DFT results

Q: What does DFT-HSE06 give for a F_N-F_N pair in wurtzite GaN [P63mc, #186] (charge +1, spin 1/2, about C1 symmetry, nucleus: Ga with 3 N at 1.97 to 1.99 Å and 1 Ga at 2.51 Å, 3.13 Å from the atom with the most spin) (remark: this charge is never the stable one; the sign means little, as η is near 1)?
A: The ⁶⁹Ga quadrupolar coupling constant CQ is 20.3 MHz and the asymmetry parameter of the electric-field-gradient (EFG) tensor is 0.96.